Computed values

compound  symmetry  case  functional  remark  defect formation enthalpy ΔH$_f$ [eV]
Ga$_5$Al$_3$N$_6$As$_2$  P3m1  neutral As vacancy (next to 4 Ga), 48-site supercell, all Δμ = 0 relative to the elemental phases  hybrid DFT (HSE06)  doubtful: it includes the strain energy of another functional's geometry  -2.24
HfRhNiSn  F$\bar{4}$3m  neutral Ni on the Sn site, 32-site supercell, all Δμ = 0 relative to the elemental phases  rMS-RPBEl  doubtful: it includes the strain energy of another functional's geometry  1.24
ordered Ga$_{0.25}$Al$_{0.75}$Sb  P3m1  neutral Al on the Sb site (site 4 of 4), 32-site supercell, all Δμ = 0 relative to the elemental phases  DFT (PBEsol)  doubtful  2.16
Al$_2$B$_5$N$_7$  Cm  neutral B vacancy (site 1 of 3), 42-site supercell, all Δμ = 0 relative to the elemental phases  DFT (LDA)  doubtful: it includes the strain energy of another functional's geometry  8.04
SrLaIr4Ge4  P4/mmm  neutral Ir-on-Ge antisite (site 1 of 2), 30-atom cell, from the pure elements  hybrid DFT (HSE06)  doubtful: it includes the strain energy of another functional's geometry  1.40
LiRuF6  P312  neutral Xe interstitial, 24-atom cell, from the pure elements  PET-OMat-S (machine-learned potential)  -  4.43
BaHAt  P4/nmm  neutral H vacancy, 24-site supercell, all Δμ = 0 relative to the elemental phases  r2SCAN+rVV10  doubtful: it includes the strain energy of another functional's geometry  1.21
Hf3Ti2Se9Te  P3m1  neutral Hf vacancy (site 1 of 3), 45-atom cell, from the pure elements  r2SCAN+SOC  doubtful: it includes the strain energy of another functional's geometry  7.71
Pt$_3$Ni$_3$Ge$_4$  Amm2  neutral Ge vacancy (next to 4 Ni and 4 Pt), 30-site supercell, all Δμ = 0 relative to the elemental phases  TM  doubtful: it includes the strain energy of another functional's geometry  2.40
MoVS$_3$Se  Pmm2  neutral Mo on the vanadium site (next to 2 S and 4 Se), 24-site supercell, all Δμ = 0 relative to the elemental phases  HSE06+D3(BJ)  doubtful: it includes the strain energy of another functional's geometry  -0.15
TiTaC  R3m  neutral C vacancy (site 1 of 2), 24-site supercell, all Δμ = 0 relative to the elemental phases  DFT (PBEsol)  -  2.63
Zn2GeSiN4  I-42m  neutral Si vacancy, 40-atom cell, from the pure elements  WC  doubtful: it includes the strain energy of another functional's geometry  10.89